Within DFT (PBEsol), Ru₃GeSi₂ in P4/mmm is found to have a volume of 12.7 Å³ per atom. HfRhIrSn in F-43m was studied in r2SCAN-L, where its volume equals 17.2 Å³ per atom.